First-principles data

1. Ca3N2 (space group No. 167): CAM-B3LYP atomic volume 18 Å3/atom
2. Bi2Au3K2Cs (space group No. 166): DFT-PBEsol atomic volume 32 Å3/atom
3. Zr3PdAu5Al3 (space group Imm2): HSE03 atomic volume 18 Å3/atom
4. RhVTa2 (space group No. 123): DFT (LDA) atomic volume 15 Å3/atom